DFT results

compound & space group & functional & remark & formation enthalpy [eV atom⁻¹] \\
\hline
IrO$_4$Ta & #31 & LDA & doubtful: it includes the strain energy of another functional's geometry & -2.1 \\
S$_4$Te$_3$Y$_4$ & #12 & r²SCAN & - & -2.0 \\
Zr2Sn3S4Se6 & P3m1 & rev-vdW-DF2 & - & -0.8 \\
Co$_5$Zr & #65 & PBEsol & - & -0.1 \\
Al$_2$Ir$_2$Mg & #59 & PET-MAD-S 1.6 (machine-learned potential) & - & -0.6 \\
As$_4$CuHf$_2$ & #115 & HSE06 & doubtful: it includes the strain energy of another functional's geometry & -0.7 \\
Pt$_6$ScZn & #123 & SevenNet-l3i5 (machine-learned potential) & - & -0.7 \\
Ge$_4$Nb$_3$TiY$_2$ & #21 & r²SCAN & - & -0.7 \\
TaO2 & Fm-3m & MS2 & doubtful: it includes the strain energy of another functional's geometry & -2.3 \\
MoNb$_2$TaW$_4$ & #166 & PBEsol & - & -0.1 \\
In$_3$Pt$_4$Sn & #139 & PBEsol & - & -0.3 \\
Ba$_2$O$_3$Zn & #164 & vdW-DF-C09 & - & -2.2 \\
AuIn$_2$Ni$_2$Sn & #65 & r²SCAN & - & -0.2 \\
Cd2Al3 & P-3m1 & r2SCAN+D3(BJ)+SOC & - & 0.4 \\
F$_6$NPdS$_2$ & #65 & HSE06+D3(BJ) & doubtful: it includes the strain energy of another functional's geometry & -0.7 \\
Cs$_6$Hg$_4$KP$_4$Rb & #8 & r²SCAN & doubtful: it includes the strain energy of another functional's geometry & -0.3 \\